Formula, Symmetry, Case, Functional, Distance between the Mo-Mo neighbours that the load stretches most (at 17.5% shear strain) [Å], Distance between the Mo-Mo neighbours that the load stretches most (at 19.2% shear strain) [Å], Distance between the Mo-Mo neighbours that the load stretches most (at 21% shear strain) [Å]
cubic molybdenum, No. 229, "shear plane (123), shear direction [-1-11], remaining stresses zero", r2SCAN, 3.410, 3.440, 3.470